compound	system	theory	remark	result
amorphous InGaZnO4 (cooled at 270 K/ps)	Ga atom (bonded to 4 O; 3.08 Å from the defect) (the higher in coupling of 2 such) at an O vacancy holding two H (charge 0; as two H on metals; the missing O was bonded to 2 In and 2 Ga; nearest metals Ga at 1.8 Å, In at 2.1 Å, Ga at 2.4 Å, In at 2.5 Å and In at 3.6 Å)	LAK on r²SCAN geometries	such values missed their lab check; a learned potential made the glass	⁷¹Ga C_Q 15.6 MHz
amorphous In-Ga-Zn oxide (In:Ga:Zn = 1:3:2)	Ga atom (bonded to 4 O at 1.79 to 1.89 Å), defect-free, quenched sample 7	LAK on r²SCAN geometries	such values missed their lab check; a learned potential made the glass	⁷¹Ga C_Q -24.9 MHz
amorphous multicomponent oxide with In, Ga and Zn cations in a mole ratio of 1:4:1	Ga atom (with a share of the trapped electrons; neighbours O at 1.90, 1.91 and 1.98 Å; nearest metal Ga at 2.67 Å; 1.31 Å from the defect) at an O vacancy (charge 0; the missing O was bonded to 1 In and 2 Ga; nearest metals Ga at 1.3 Å, Ga at 1.7 Å, In at 2.5 Å, Ga at 3.1 Å and Ga at 3.4 Å)	LAK on r²SCAN geometries	such values missed their lab check; a learned potential made the glass; the sign means little, as η is near 1	⁷¹Ga C_Q 28.1 MHz; asymmetry parameter η of the electric field gradient tensor 0.90
amorphous Ga2O3	Ga atom (bonded to 5 O; 3.97 Å from the defect) at an O vacancy (charge 0; the missing O was bonded to 3 Ga; nearest metals Ga at 1.7 Å, Ga at 1.9 Å, Ga at 3.1 Å, Ga at 3.2 Å and Ga at 3.7 Å)	LAK on r²SCAN geometries	such values missed their lab check; a learned potential made the glass; includes a lasting rearrangement of the glass	⁷¹Ga C_Q -20.2 MHz
a-Ga-Zn-O (cation ratio Ga:Zn = 1:1)	Ga atom (bonded to 4 O; 3.60 Å from the defect) at an O vacancy holding two H (charge +2; as one H on metal and a hydroxyl; the missing O was bonded to 2 Ga and 1 Zn; nearest metals Ga at 1.7 Å, Ga at 2.1 Å, Zn at 2.2 Å, Zn at 3.3 Å and Zn at 3.5 Å)	LAK on r²SCAN geometries	such values missed their lab check; a learned potential made the glass	⁷¹Ga C_Q 12.6 MHz
amorphous In-Ga-Zn oxide (In:Ga:Zn = 1:3:6)	Ga atom (bonded to 4 O; 3.62 Å from the defect) at an O vacancy holding one H (charge +1; as H on metal; the missing O was bonded to 2 Ga and 2 Zn; nearest metals Ga at 1.8 Å, Ga at 2.3 Å, Zn at 2.3 Å, Zn at 2.5 Å and Zn at 3.2 Å)	r2SCAN	such values missed their lab check; a learned potential made the glass	⁷¹Ga C_Q -15.5 MHz; asymmetry parameter η of the electric field gradient tensor 0.76
amorphous multicomponent oxide with In, Ga and Zn cations in a mole ratio of 4:2:3	Ga atom (bonded to 5 O at 1.89 to 2.14 Å), pristine structure from quench run 1	LAK on r²SCAN geometries	such values missed their lab check; a learned potential made the glass	⁷¹Ga C_Q 4.6 MHz